Calculations on an O atom (bonded to O, and to N of the surface) of intact adsorbed O3 on clean GaN(10-10) surface (adsorbate coverage of 1.01 per nm²) with PBEsol ΔSCF on r²SCAN+rVV10 geometries (remark: its lab check passed, but had no case like this; at best metastable, as a reacted form is lower; less sure, as electrons probably drifted into a level that the hole pulls down) yield a core-level O 1s binding energy (from the vacuum level of the adsorbate-free surface, calibrated to one measured line) of 538.02 eV.

Calculations on an O atom (in C2H3O2; bonded to C, and to Zn of the surface; one of 2 alike) of reacted acetic acid (split into C2H3O2 (on Zn) and H (on F)) on fluorinated wurtzite ZnO(0001), with 5.6 bridging F per nm² (adsorbate coverage of 0.92 per nm²) with HSE06 ΔSCF on r²SCAN+rVV10 geometries (remark: its lab check passed, but had no case like this; the slab has an unscreened polarization field; the slab's own field lowers the top's lines by roughly 0.2 eV against the substrate's; other products may be lower) yield a core-level O 1s binding energy (from the vacuum level of the adsorbate-free surface, calibrated to one measured line) of 537.17 eV and a core-level O 1s binding-energy shift (relative to the substrate's own line) of 1.32 eV.